Computed values

r²SCAN+rVV10 run on orthorhombic barium manganese fluoride [Cmc2_1] finished: density ρ = 4.79 g/cc, crystal binding energy relative to isolated atoms = 5.12 eV/atom; vs expt.: density 4.59 g/cm³
r²SCAN+rVV10 run on BaSb [P-6m2] finished: net magnetization = 0.0 Bohr magnetons per atom
DFT (r2SCAN) run on orthorhombic LiCrTaO4 [Imma] finished: density ρ = 6.12 g/cc, energy above the lowest-energy combination of other phases = 161 meV atom⁻¹, crystal binding energy relative to isolated atoms = 6.01 eV/atom
DFT (r2SCAN) run on tetragonal BaPt4B4 [I4/m] finished: net magnetization = 0.0 Bohr magnetons per atom
DFT (r2SCAN) run on tetragonal YIr4B4 [P4_2/n] finished: net magnetization = 0.0 Bohr magnetons per atom
r²SCAN+rVV10 run on hexagonal Cs3AgTe [P6_3/mmc] finished: net magnetization = 0.0 Bohr magnetons per atom
hybrid DFT (HSE06) run on cubic lithium chromate [Fd-3m] finished: calculated E_gap = 3.6 eV
r²SCAN+rVV10 run on monoclinic Cs2CoO2 [C2/m] finished: ΔH_f = -1.3 eV/atom
DFT (r2SCAN) run on YNiC2 [Cc] finished: net magnetization = 0.0 Bohr magnetons per atom
DFT (r2SCAN) run on tetragonal Na2TlVO4 [I-42m] finished: ΔH_f = -2.1 eV/atom
DFT (PBE) run on tetragonal LiLaSbAs [P4/nmm] finished: density ρ = 5.89 g/cc, crystal binding energy relative to isolated atoms = 3.88 eV/atom, electronic density of states at the Fermi level N(E_F) = 0.11 per eV per atom
r²SCAN0 run on CsB2F7 [Pc] finished: ΔH_f = -3.3 eV/atom